Computed values

Compound & System & Theory & Remark & Result \\
\hline
reaction Cu(CF3C(O)CC(CF3)O)(cod)* → Cu(cod)* + CF3C(O)CC(CF3)O* on Al/Cu-terminated θ-CuAl2(101) & cod: 1,5-cyclooctadiene & RPBE//rev-vdW-DF2 & this method puts whole depositions too far uphill & energy of reaction with all species adsorbed separately -0.49 eV \\
elementary step OC(O)CFO* + * → CFO* + CO$_{2}$* on Ir(100) & - & r2SCAN+rVV10//rev-vdW-DF2 & not checked against measurements & energy of reaction with all species adsorbed separately -1.08 eV \\
(111)B-oriented InAs with a clean 2×2 surface & reaction SiH4(g) → SiH3* + H* (dissociative adsorption) at two atoms of one trimer (bare As and bare As), 1.92 nm² slab cell & RPBE//r2SCAN+rVV10 & not checked against measurements; other bonds change too & reaction energy ΔE, separated reactants → product 1.46 eV \\
Si(110), with one F on each top Si atom & etch step (*Si)(*SiF)SiF2 + F(g) → (*Si)SiF3 + *SiF• (F• breaking the Si-Si chain bond; once the site has reacted with 1 F2), 1.25 nm² cell & rev-vdW-DF2//r2SCAN+rVV10 & not checked against measurements & ΔE (separated reactants → product) -3.97 eV \\
amorphous InGaZnO$_{4}$ with no adsorbates or capping groups & etch step F2(g) → F (on 1 O) + F (on 2 Zn) (F2 breaking its F-F bond), periodic slab with a lateral area of 1.16 nm² & HSE06-D3(BJ)//r2SCAN+rVV10 & not checked against measurements; a lower product lies off this path; one patch of a glass that a learned potential made & ΔE (separated reactants → product) -2.55 eV \\
adsorbate-free GaN(10$\bar{1}$0) & etch step (*N)2(*NH)GaF → the surface without it + GaF(g) (GaF leaving; once the site has reacted with 1 HF), periodic slab with a lateral area of 0.99 nm² & RPBE//r2SCAN+rVV10 & not checked against measurements & ΔE for the reaction giving separated products 4.87 eV; energy required to desorb the volatile reaction product 2.03 eV \\
bond-breaking step that turns adsorbed CH$_{2}$CHCHCH$_{2}$ into adsorbed CH$_{2}$CHCHCH plus hydrogen adatom on Hf/N-terminated HfN(100) & - & optB88-vdW//rev-vdW-DF2 & not checked against measurements & energy of reaction with all species adsorbed separately 0.74 eV \\
elementary step Si$_{3}$H$_{8}$* → SiH$_{3}$SiH$_{2}$SiH$_{2}$* + H* on the Cl-precovered (8.9 per nm²) Si-terminated IrSi(011) surface, axes b < a < c & simulation cell of 1.57 nm² in the surface plane & rev-vdW-DF2 & not checked against measurements & energy of reaction with all species adsorbed separately -1.32 eV \\
Al(hfac)(CH$_{3}$)$_{2}$* → Al(CH$_{3}$)$_{2}$* + hfac* on Rh(100) & hfac: hexafluoroacetylacetonate & r2SCAN+rVV10//rev-vdW-DF2 & this method puts whole depositions too far uphill & energy of reaction with all species adsorbed separately 0.74 eV \\
surface step HI* + O* → OH* + I* over Si-terminated Mo$_{5}$Si$_{3}$(110) & - & RPBE//rev-vdW-DF2 & not checked against measurements & energy of reaction with all species adsorbed separately -1.40 eV \\
the reaction CH3CH(CH3)NCCH2* → CH3C(CH3)NCCH2* + H* on Al/Cu-terminated η2-CuAl(001) (axes b < c < a) & - & optB88-vdW//rev-vdW-DF2 & not checked against measurements & energy of reaction with all species adsorbed separately 0.70 eV \\
the reaction CHCCHCHCC* → CCHCHCC* + CH* on Al-terminated D023-ZrAl3(110) & - & optB88-vdW//rev-vdW-DF2 & not checked against measurements & energy of reaction with all species adsorbed separately -0.01 eV \\
CH$_{3}$OH* decomposition to CH$_{3}$O* and H* on the (321) face of molybdenum carrying 1.8 acetylacetonate groups per square nanometer & 1.67 nm² cell, acac: acetylacetonate & optB88-vdW//rev-vdW-DF2 & not checked against measurements; the layer has a lower arrangement that the search missed & energy of reaction with all species adsorbed separately -1.74 eV \\
amorphous SiO$_{2}$ (OH/Si = 1/6, modeled as Si$_{36}$O$_{75}$H$_{6}$) & reaction Si-O + CH3OH → Si-OCH3 + H-O of one molecule with one Si-O bond, on average for 3 bonds taken as representative & r2SCAN+rVV10 & this method missed its lab check on reaction energies; the glass is a bond-switching model; at some sites it includes a lasting rearrangement of the glass & energy change on reaction, starting from the free gas and the gas-free glass (negative when favoured) 0.61 eV \\
Al(N(CH$_{3}$)$_{2}$)F(ad) dissociation to Al(N(CH$_{3}$)$_{2}$)(ad) + F(ad) over RuAl(110) (Al/Ru termination) & - & optB88-vdW//rev-vdW-DF2 & this method puts whole depositions too far uphill & energy of reaction with all species adsorbed separately 0.93 eV \\
reaction Ti(N(CH3)2)Cl2* → Ti(N(CH3)2)Cl* + Cl* on Si/Ti-terminated C54-TiSi2(131) (axes a < b < c) & - & r2SCAN+rVV10//rev-vdW-DF2 & this method puts whole depositions too far uphill & energy of reaction with all species adsorbed separately 0.06 eV \\
hydroxylated Al$_{2}$O$_{3}$(0001) of the α phase, with 5.1 terminal and 5.1 bridging OH groups per nm² & reaction O-H* + ZrCl4 → O-ZrCl3* + HCl (first ligand exchange), periodic cell with a 1.37 nm² cross section & RPBE//r2SCAN+rVV10 & not checked against measurements & overall reaction energy ΔE (isolated reactants → isolated products) 0.88 eV; relative energy of the adsorbed product state before desorption (separated reactants = 0) 1.12 eV; energy cost of releasing the product molecule from the surface into the gas phase -0.24 eV \\
HCHO* dissociation to CH$_{2}$* and O* on the Ru(0001) surface with 1.9 preadsorbed EtCp ligands per nm² & simulation cell of 1.59 nm² in the surface plane & r2SCAN+rVV10//rev-vdW-DF2 & not checked against measurements & energy of reaction with all species adsorbed separately -1.07 eV \\
As$_{2}$Se$_{3}$ in non-crystalline form & reaction As-As + HF → As-F + H-As of one molecule with one As-As bond, typical homopolar bond of 2.51 Å, target As with 2 Se and 1 As neighbours, departing As with 2 Se and 1 As making 94° and 101° with the bond & PBE0-D3(BJ) on r2SCAN+rVV10 geometries & the same calculation in r2SCAN+rVV10 missed its lab check on reaction energies; a learned potential made the glass & energy change on reaction, starting from the free gas and the gas-free glass (negative when favoured) 0.80 eV \\
pristine W(110) surface & reaction Et* → CH2=CH2* + H* (ligand's decomposition on a metal; following C2H6 → Et* + H), 1.13 nm² slab cell & RPBE//r2SCAN+rVV10 & not checked against measurements & net energy change on reaction, ΔE -0.34 eV; reaction energy to the product, at the best site found -0.56 eV \\
reaction SiCH3* → CH3* + Si* on Ni-terminated δ-Ni2Si(100) (axes b < a < c) precovered with 13.4 Si per nm² & simulation cell of 1.05 nm² in the surface plane & rev-vdW-DF2 & not checked against measurements; the surface itself rearranges & energy of reaction with all species adsorbed separately -0.49 eV \\
reaction Pt(CH$_{3}$)$_{2}$(CO)$_{2}$* + O* → Pt(CH$_{2}$)(CH$_{3}$)(CO)$_{2}$* + OH* on the Pt(111) surface & - & RPBE//rev-vdW-DF2 & this method puts whole depositions too far uphill; a bond is so stretched that an adsorbate may be little more than its pieces; a ligand is bound by another atom than usual & energy of reaction with all species adsorbed separately -0.16 eV \\
(2×1) Ge(100) with one hydrogen atom chemisorbed on each atom of the surface dimers & etch step (*Ge)2(*GeH)GeH + F2(g) → (*Ge)2(*GeH)GeF + HF(g) (F2 replacing H), periodic slab with a lateral area of 1.28 nm² & HSE06-D3(BJ)//r2SCAN+rVV10 with a ωB97M-V cluster correction & not checked against measurements & overall reaction energy (isolated reactants to isolated products) -6.07 eV \\
reaction Ti(CH3CH(CH3)O)3* → TiO(CH3CH(CH3)O)2* + CH3CHCH3* on N/Ti-terminated TiN(100) & - & r2SCAN+rVV10//rev-vdW-DF2 & this method puts whole depositions too far uphill & energy of reaction with all species adsorbed separately -0.97 eV \\
a-SiO$_{2}$ at a surface coverage of 4.1 OH/nm² & reaction (O)2AlCl* + H2O → (O)2Al(OH)* + HCl (co-reactant's ligand exchange; following O-H* + AlCl3 → O-AlCl2* + HCl and then O-H* + O-AlCl2* → (O)2AlCl* + HCl; the grafted Al is bonded to two O and one OH of the surface), periodic cell with a 1.45 nm² cross section & HSE06-D3(BJ)//r2SCAN+rVV10 & not checked against measurements; one patch of a glass that a learned potential made & overall reaction energy ΔE (isolated reactants → isolated products) 0.50 eV; final-state energy with the by-product desorbed, referenced to the isolated reactants (best site found) 0.32 eV; relative energy of the adsorbed product state before desorption (separated reactants = 0) 0.24 eV; energy cost of releasing the product molecule from the surface into the gas phase 0.27 eV \\
the reaction Al(CH3CH(CH2)CH3)2(Cp)* → Al(CH3CH(CH2)CH3)2* + (Cp)* on Al-terminated Ni2Al3(10-11) & - & optB88-vdW//rev-vdW-DF2 & this method puts whole depositions too far uphill; an adsorbate's ring lies on the surface, and has nearly left its metal & energy of reaction with all species adsorbed separately -0.59 eV \\
reaction H2O* + O* → 2 OH* on Si-terminated HfSi(210) (axes b < c < a) & - & RPBE//rev-vdW-DF2 & not checked against measurements & energy of reaction with all species adsorbed separately -0.06 eV \\
hydrogenated amorphous silicon, with 10% H (modelled as H12Si108) & reaction Si-Si + HBr → Si-Br + H-Si of one molecule with one Si-Si bond, at one 2.31 Å bond picked as typical, with the attacked Si bonded to 4 Si, and the leaving Si to 4 Si at angles of 100°, 103° and 109° to the bond & r2SCAN on r2SCAN+rVV10 geometries & the same calculation in r2SCAN+rVV10 missed its lab check on reaction energies; a learned potential made the glass; other bonds change too; some cells of the glass have a lower form; the molecule splits at another bond first; the attacked bond doesn't fully break & energy change on reaction, starting from the free gas and the gas-free glass (negative when favoured) 2.54 eV \\
N(CH$_{3}$)$_{2}$ transfer from adsorbed Al(N(CH$_{3}$)$_{2}$)2Cl to the Al-terminated NiAl(100) surface to leave adsorbed Al(N(CH$_{3}$)$_{2}$)Cl & - & r2SCAN+rVV10//rev-vdW-DF2 & this method puts whole depositions too far uphill & energy of reaction with all species adsorbed separately 0.07 eV \\
the reaction Ti(CH3)Cl3* + H* → Ti(CH3)Cl2* + HCl* on Si/Ti-terminated Ti5Si3(0001) & - & RPBE//rev-vdW-DF2 & this method puts whole depositions too far uphill; the program warned about an electronic state & energy of reaction with all species adsorbed separately 1.70 eV \\
elementary step SiH$_{2}$I$_{2}$* → SiHI$_{2}$* + H* on the Co/Si-terminated CoSi(100) surface precovered by 1.3 iPr-amd nm⁻² & 1.56 nm² cell, iPr-amd: N,N'-diisopropylacetamidinate & optB88-vdW//rev-vdW-DF2 & not checked against measurements; a bond is so stretched that an adsorbate may be little more than its pieces & energy of reaction with all species adsorbed separately -0.48 eV \\
amorphous Si$_{40}$C$_{44}$H$_{60}$ (SiC:H, [H] = 42 at.%) & reaction Si-Si + H2S → Si-SH + H-Si of one molecule with one Si-Si bond, for one 2.39 Å bond taken as typical, with Si (coordinated to 2 C and 2 Si, at 95°, 115° and 130° to the bond) displaced from the attacked Si (coordinated to 1 H, 2 C and 1 Si) & r2SCAN+rVV10 & this method missed its lab check on reaction energies; the glass is a bond-switching model & energy change on reaction, starting from the free gas and the gas-free glass (negative when favoured) 1.26 eV \\